Task: estimate the BLYP+D3(BJ) result for RbB3S5 (P1, triclinic) (remark: doubtful: it includes the strain energy of another functional's geometry).
Answer: formation energy -0.93 eV per atom

Task: estimate the vdW-DF3-opt1 result for PbAuSeF (P4/nmm, tetragonal).
Answer: formation energy -0.96 eV per atom

Q: What does revTPSS give for Fe3Co2Mn (P-3m1) (remark: doubtful: it includes the strain energy of another functional's geometry)?
A: The formation energy is 0.03 eV per atom.

Q: What does DFT-PBEsol give for Mg4CuZnGa2 (R-3m)?
A: The formation energy is -0.09 eV per atom.

Q: What does RPA@PBEsol give for Cu5Ag (P-3m1, trigonal) (remark: doubtful: it includes the strain energy of another functional's geometry)?
A: The formation energy is 0.07 eV per atom.

Task: estimate the r2SCAN+rVV10 result for LuPo (P63/mmc, hexagonal) (remark: doubtful: it includes the strain energy of another functional's geometry).
Answer: formation energy -0.84 eV per atom

Task: estimate the DFT (r2SCAN) result for Cu3Au2 (Fdd2, orthorhombic).
Answer: formation energy -0.01 eV per atom

Task: estimate the MACE-MPA-0+D3(BJ) (machine-learned potential) result for Na2H4AlO4Cl (P4/nmm, tetragonal).
Answer: formation energy -1.88 eV per atom

Q: What does DFT-PBEsol give for Ca2RhAlO6 (C2/m) (remark: doubtful)?
A: The formation energy is -2.32 eV per atom.

Task: estimate the vdW-DF2 result for ReTiSe2Te2 (C2/m, monoclinic).
Answer: formation energy -0.39 eV per atom

Q: What does hybrid DFT (HSE06) give for Nb12Li7O24 (P-1, triclinic) (remark: doubtful: the cell isn't fully relaxed)?
A: The formation energy is -2.47 eV per atom.

Task: estimate the MACE-MPA-0 (machine-learned potential) result for Sn2CoAuNi8 (P3m1, trigonal).
Answer: formation energy 0.00 eV per atom